{"compound": "wurtzite AlN", "space_group": "P63mc, #186", "system": "Sc on the Al site neighboring a N interstitial, charge 0, spin 1/2, about Cs symmetry, nucleus: Al with 4 N at 1.81 to 1.87 Å, 1.81 Å from the atom with the most spin, mean of 2 alike", "method": "r²SCAN on HSE06 geometries", "²⁷Al nuclear quadrupole coupling constant (NQCC) [MHz]": 4.86, "Voronoi spin population of the atom [electrons]": 0.024}
{"compound": "sapphire (Al2O3)", "system": "Hf on the Al site neighboring Mg on the Al site, charge -1, spin 1/2, about C3 symmetry, nucleus: Al with 6 O at 1.82 to 2.00 Å, 2.9 Å from the atom with the most spin, mean of 3 alike", "method": "HSE06", "²⁷Al nuclear quadrupole coupling constant (NQCC) [MHz]": 4.07, "η": 0.45, "Voronoi spin population of the atom [electrons]": 0.003, "spin-up minus spin-down s occupation in the atom's PAW sphere [electrons]": 0.001, "atomic d spin population ρd (PAW sphere) [electrons]": 0.001}